A15 Cr3Rh (Pm-3n): theory against experiment

Band gap: calculated: r2SCAN+SOC 0.00 eV; LDA 0.00 eV; vdW-DF3-opt2 0.00 eV; GGA-PBEsol 0.00 eV; HISS 0.00 eV; revTPSS 0.00 eV; AM05 0.00 eV; r²SCAN 0.00 eV; MS0 0.00 eV; PBEsol+DMFT 0.00 eV; optB88-vdW 0.00 eV; HSE06 0.00 eV; MS1 0.00 eV; LDA (VWN) 0.00 eV | measured: 0 eV (A15, a metal, no gap)
Lattice constant a: calculated: r²SCAN 4.587 Å; GGA-PBEsol 4.573 Å | measured: 4.673 Å (A15); 4.656 Å (A15)